We ran PBEsol on TiTa₂B₄ (Immm, No. 71) and found that its density of states within about 0.2 eV of the Fermi energy is 0.183 states/eV per atom, its VRH shear modulus G is 237.9 GPa, its aggregate Young's modulus Y (VRH) is 559.9 GPa, its polycrystalline Poisson's ratio ν (Hill average) is 0.177, its longitudinal sound velocity vl (polycrystalline) is 7.493 km/s and its aggregate shear-wave velocity VS is 4.695 km/s. We ran HSE06 on AuIn2 (Fm-3m) (-0.75% uniaxial strain along [110]) and found that its density of states within about 0.2 eV of the Fermi energy is 0.305 states/eV per atom, its average electron speed at the Fermi level is 13.78 10⁵ m/s, its energy relative to the unstrained structure is 0.120 meV atom⁻¹ and its uniaxial stress σ (positive in tension) is -0.343 GPa. We ran r2SCAN on MoGe (Cmcm, No. 63) and found that its density of states within about 0.2 eV of the Fermi energy is 0.550 states/eV per atom, its average electron speed at the Fermi level is 3.729 10⁵ m/s, its orientationally averaged unscreened plasma frequency is 4.010 eV and its directionally averaged resistivity–mean free path product is 13.80 10⁻¹⁶ Ω m². When RuCu₃Ni₂ (P3m1, No. 156) is calculated with HSE06, the density of states within about 0.2 eV of the Fermi energy is 0.330 states/eV per atom, the spin polarisation of the electronic states near the Fermi level is -18.59 % and the largest single-site spin moment (m_max) is 1.132 μ_B. We ran r2SCAN on VRu (P4/mmm, No. 123) and found that its density of states within about 0.2 eV of the Fermi energy is 1.538 states/eV per atom and its average electron speed at the Fermi level is 3.156 10⁵ m/s. We ran LDA on Rh2Sn3Pb (Fmm2) and found that its density of states within about 0.2 eV of the Fermi energy is 0.443 states/eV per atom. When TiCu2Pt2 (I4/mmm) is calculated with SCAN+rVV10, the density of states within about 0.2 eV of the Fermi energy is 0.521 states/eV per atom. We ran PBEsol on Ba2CoAgC (P4/mmm) and found that its density of states within about 0.2 eV of the Fermi energy is 0.583 states/eV per atom, its VRH shear modulus G is 24.15 GPa, its aggregate Young's modulus Y (VRH) is 63.34 GPa, its second-order elastic constant C11 is 98.86 GPa, its second-order elastic constant C12 is 25.80 GPa and its second-order elastic constant C13 is 13.39 GPa. We ran r2SCAN on PdIn (Pm-3m) (+1.5% uniaxial strain along [111]) and found that its density of states within about 0.2 eV of the Fermi energy is 0.313 states/eV per atom, its average electron speed at the Fermi level is 11.10 10⁵ m/s, its energy relative to the unstrained structure is 1.341 meV atom⁻¹ and its uniaxial stress σ (positive in tension) is 2.000 GPa. When L12 CrPd₃ (Pm3̄m, No. 221) is calculated with WC (remark: not the ground state), the density of states within about 0.2 eV of the Fermi energy is 1.403 states/eV per atom, the average electron speed at the Fermi level is 2.347 10⁵ m/s, the spin polarisation of the electronic states near the Fermi level is 54.14 % and the largest single-site spin moment (m_max) is 2.840 μ_B. When rock-salt VC (Fm-3m) (+2.25% shear strain between [110] and [001]) is calculated with rVV10, the density of states within about 0.2 eV of the Fermi energy is 0.594 states/eV per atom, the average electron speed at the Fermi level is 4.469 10⁵ m/s, the energy relative to the unstrained structure is 2.613 meV atom⁻¹ and the shear stress σs is 4.107 GPa. When HfTi2VN4 (P3m1) is calculated with r2SCAN, the density of states within about 0.2 eV of the Fermi energy is 0.488 states/eV per atom. We ran AM05 on ordered Si₀.₅Ge₀.₁₂₅Sn₀.₃₇₅ (P2, No. 3) (+2.4% strain along [001], no Poisson relaxation) and found that its density of states within about 0.2 eV of the Fermi energy is 0.040 states/eV per atom, its energy relative to the unstrained structure is 4.559 meV atom⁻¹ and its uniaxial stress σ (positive in tension) is 2.372 GPa. When Sc₂TaZn₆ (P6/mmm, No. 191) is calculated with PBEsol, the density of states within about 0.2 eV of the Fermi energy is 0.556 states/eV per atom, the VRH shear modulus G is 69.58 GPa, the aggregate Young's modulus Y (VRH) is 172.4 GPa, the second-order elastic constant C11 is 225.0 GPa, the second-order elastic constant C12 is 56.29 GPa and the second-order elastic constant C13 is 71.50 GPa. When ordered Ta₀.₅Nb₀.₅As₀.₅P₀.₅ (Pmm2, No. 25) (under biaxial strain of -3% in the (001) plane) is calculated with r2SCAN-L, the density of states within about 0.2 eV of the Fermi energy is 0.141 states/eV per atom, the energy relative to the unstrained structure is 34.70 meV atom⁻¹ and the average in-plane normal stress (+ tensile, − compressive) is -11.01 GPa. We ran PBEsol on MnAu₂Ga (Fm3̄m, No. 225) and found that its density of states within about 0.2 eV of the Fermi energy is 0.404 states/eV per atom, its average electron speed at the Fermi level is 7.846 10⁵ m/s, its spin polarisation of the electronic states near the Fermi level is -20.88 %, its second-order elastic constant C11 is 128.5 GPa, its second-order elastic constant C12 is 134.3 GPa and its second-order elastic constant C44 is 45.26 GPa.